With DFT-r2SCAN, we obtain for YFeRu (Imma, no. 74) an elastic constant C44 of 55.3 GPa, an elastic constant C55 of 61.9 GPa and an elastic constant C66 of 40.5 GPa.